According to PET-OMat-S (machine-learned potential), PtPd2NiSiGe3 (Pm) has a heat of formation of -0.43 eV atom⁻¹.

At the rSCAN level, wurtzite BP(10-10) surface (No. 186) (11.0 Å film) shows an E_vac − E_CBM of 4.51 eV.

At the r²SCAN level, wurtzite AlP(11-20) surface (15.5 Å film) (remark: doubtful: it includes the strain energy of another functional's geometry) shows a surface energy σ of 0.94 J/m2.

At the r²SCAN level, orthorhombic Mo2 Ta3 W1 (No. 38) shows an electronic density of states near the Fermi level (within about 0.4 eV) of 0.673 states/eV per atom and a mixing energy relative to W2Mo and Ta2Mo in the Fmmm structure of -33.15 meV/atom.

At the LDA level, hcp Ag(0001) surface (11.8 Å film) shows an electronic density of states near the Fermi level (within about 0.2 eV) of 0.291 states/eV per atom.

At the PBE level, O3-NaCoO2(11-20) surface (No. 166) (4.4 Å film) shows a nearest-neighbor distance averaged over all atoms of 1.976 Å, a film thickness measured between the outermost atomic centers of 3.553 Å and a shortest interatomic distance d_min of 1.804 Å.

At the PBEsol level, monoclinic Ge2 Pd3 Pt1 Si2 (No. 6) shows a heat of formation of -0.58 eV atom⁻¹.

According to PBE, Al1 N1 has a cell parameter a of 3.132 Å, a c of 5.024 Å, a crystal density of 3.189 g/cm3, a nearest-neighbor distance averaged over all atoms of 1.904 Å and a shortest interatomic distance d_min of 1.904 Å. In experiments on Al1 N1 (P63mc), a = 3.112, c = 4.98 Å and the density is 3.3 g/cm³ (ceramic, Al1 N1 > 97%).

At the PBE level, tetragonal ordered Hf0.5Zr0.5O2 (No. 119) shows an orientationally averaged electronic relative permittivity εr,∞ of 4.258, an orientationally averaged refractive index in the long-wavelength limit of 2.063 and an optical anisotropy Δn (ne − no) of -0.032.

According to PBEsol, trigonal ordered In0.5Ga0.5Sb(11-20) surface (No. 156) (8.9 Å film) has a computed energy gap of 0.91 eV. Experimentally, bulk In0.5Ga0.5Sb (alloy, F-43m) has a band gap of 0.34 eV.

At the PBE level, the (0001) surface of La3Sc (P63/mmc) (5.7 Å film) (remark: doubtful: it includes the strain energy of another functional's geometry) shows a surface energy σ of 0.72 J/m2.

At the PBEsol level, hcp Rh(11-20) surface (No. 194) (8.2 Å film) shows an electronic density of states near the Fermi level (within about 0.2 eV) of 1.643 states/eV per atom.

At the PBEsol level, cubic SrHfO3 (Pm-3m) shows an orientationally averaged electronic relative permittivity εr,∞ of 4.430, an orientationally averaged refractive index in the long-wavelength limit of 2.105 and an optical anisotropy Δn (ne − no) of 0.000.

According to HSE06@PBE, the (110) surface of CsBrF (I4/mmm) (6.1 Å film) has a computed energy gap of 4.00 eV.

According to PBEsol, the (11-20) surface of ZnGeN2 (R3m) (9.5 Å film) has a surface energy σ of 1.28 J/m2.

At the PBEsol level, α-CaGe2(11-20) surface (6.0 Å film) shows a surface energy σ of 0.86 J/m2.

According to PBEsol, Cd replacing Ga (site 4 of 4) in monoclinic ordered Ga0.5Al0.5P0.375As0.625 (No. 6) (1 in 8) has a ΔE_sub of 1.24 eV.

At the PBE level, tetragonal Cr2 N2 Nb1 W1(100) surface (No. 129) (6.0 Å film) (remark: doubtful) shows an E_vac − EF of 4.20 eV.

At the PBE+D3(BJ) level, a two-dimensional (2D) nanosheet of orthorhombic S3 Sb2 (No. 62) (2 layers) shows a hole effective mass mh* harmonically averaged over directions of 0.828 m_0.

According to PBEsol, a neutral Al-on-Ni antisite in RuCoNiAl (F-43m) (32-atom cell) has an average outward breathing displacement of the defect's nearest neighbours of 0.020 Å and a maximum host-atom displacement Δr_max of 0.029 Å.

At the PBEsol level, the (001) surface of Mg2ZnO3 (Immm) (13.6 Å film) (remark: doubtful: it includes the strain energy of another functional's geometry) shows a surface energy σ of 2.16 J/m2.

According to r²SCAN, InGaAsP (Pmn21) (remark: doubtful: it includes the strain energy of another functional's geometry) has a heat of formation of -0.42 eV atom⁻¹.

According to PET-OMAD-S (machine-learned potential), monoclinic ordered CdSe0.1S0.1Te0.8 (No. 6) has a transverse acoustic velocity vT in polycrystalline form of 1.577 km/s and an elastic-constant Debye temperature TD of 165.3 K.

According to optB88-vdW, the (100) surface of HfO2 (P42/nmc) (8.9 Å film) (remark: doubtful: it includes the strain energy of another functional's geometry) has a surface energy σ of 1.90 J/m2.